DFT results

- gas-phase reaction P(vinyl)3 → PH(vinyl)2 + C2H2: PBE0-D3(BJ) (remark: not checked against measurements) activation enthalpy at 298 K (one step) 278.4 kJ/mol, activation entropy at 298 K and 1 bar (one step) -4 J/(mol K)
- gas-phase reaction Al(CH3CH2CH2CH2)(CH3)2 → Al(C2H5)(CH3)2 + C2H4: ωB97M(2)//PBE0-D3(BJ) (remark: the same calculation in ωB97M-V missed its lab check on main-group barriers) activation enthalpy at 298 K (one step) 169.4 kJ/mol